compound, system, method, remark, initial-state gallium 1s core-electron binding energy minus its mean value in the film without defects [eV], "ΔEB(Ga 1s, initial state) with respect to the same site in the defect-free cell [eV]"
InGaZnO₄ (amorphous), "Ga atom (with a share of the trapped electrons; neighbours O at 1.87, 1.93, 1.97 and 2.28 Å; nearest metal Ga at 2.51 Å; 1.59 Å from the defect) at an O vacancy (charge 0; the missing O was bonded to 1 In and 2 Ga; nearest metals Ga at 1.6 Å, Ga at 1.8 Å, In at 2.3 Å, Zn at 2.9 Å and Zn at 3.0 Å)", r²SCAN, not checked against measurements; a learned potential made the glass; with the core hole its sign may differ, 0.05, 0.48